Calculated properties

TiSi2(001) (Strukturbericht C54, clean surface), surface Ti atom (bonded to 8 Si, and to F of the adsorbate; 0.1 Å above the adsorbate-free surface's top heavy atom; one of 2 alike) beside reacted hexafluorobutadiene (split into C4F3 (on Si and Ti) and 3 × F (on Ti)), 0.64 nm⁻² coverage by r2SCAN on r2SCAN+rVV10 geometries (remark: the thin slab distorts; the surface is metastable, as it has a lower form; other products may be lower) → Ti Bader charge (ground state) 1.50 e, Q_Bader of Ti (final state, incl. core-hole charge) 1.09 e, initial-state Ti 2p3/2 CLS range over like atoms (max − min) 0.12 eV
clean (100) surface of TiN, surface Ti atom (bonded to H and 5 N; 0.1 Å below the adsorbate-free surface's top heavy atom; one of 2 alike) beside intact adsorbed Si2H6, 0.86 nm⁻² coverage by r2SCAN on r2SCAN+rVV10 geometries → Ti Bader charge (ground state) 1.83 e, Q_Bader of Ti (final state, incl. core-hole charge) 1.45 e